Lu₁₀O₁₁(SeO₃)₄ (space group P1) / DFT-HSE06 / theoretical energy gap 5.20 eV
LuThAu (space group Pnma) / DFT-r2SCAN / D_calc 12.64 g/cc / energy above the lowest-energy combination of other phases 84 meV/atom / E_coh per atom 5.10 eV/atom / D(E_F) 1.02 per eV per atom
CaYReH₆ (space group F4̄3m) / DFT-r2SCAN / magnetization M 0.00 μ_B/atom
tetragonal cobalt(II) selenide (space group P4/nmm) / DFT-r2SCAN / largest site-resolved magnetic moment 1.66 Bohr magnetons / saturation magnetization 0.00 T / min(E_non-FM) − E_FM -58 meV per magnetic atom
LiCuF₄ (space group Cmc2₁) / DFT-r2SCAN / magnetization M 0.00 μ_B/atom
zinc-blende cobalt(II) oxide, transition: Néel / r²SCAN linear response / Weiss temperature from linear-response exchange parameters -568 K / spin-wave bandwidth (linear response) 65 meV / spin-wave speed c from linear-response exchange parameters 19.0 km/s [experiment: CoO (MgO type, Fm-3m): Curie-Weiss temperature -330 K]
Sr₃Fe₂O₅ (space group Immm) / r²SCAN+U / theoretical energy gap 1.45 eV
LiSrBi (space group Pnma) / HSEsol / theoretical energy gap 1.01 eV
NaZn2AlSe4 (space group R-3m) / r²SCAN+rVV10 / formation enthalpy -0.98 eV/atom
Ba3Gd4O9 (space group R3) / DFT-r2SCAN / formation enthalpy -3.36 eV/atom
V₂SiB₂ (space group P6₃/mmc) / DFT-r2SCAN / formation enthalpy -0.67 eV/atom
LiBeN (space group P-6m2) / r²SCAN+rVV10 / magnetization M 0.00 μ_B/atom
ScNi₂Zn (space group Fm3̄m) / DFT-r2SCAN / D_calc 7.08 g/cc / E_coh per atom 4.10 eV/atom / D(E_F) 0.69 per eV per atom
Ca₆LuPt₃ (space group P6₃mc) / DFT-PBE / cell volume per atom 28.7 A^3/atom
AlIrS₃ (space group Pna2₁) / r²SCAN+rVV10 / magnetization M 0.00 μ_B/atom
CuCrCl₄ (space group P4/mmm) / DFT-r2SCAN / formation enthalpy -0.88 eV/atom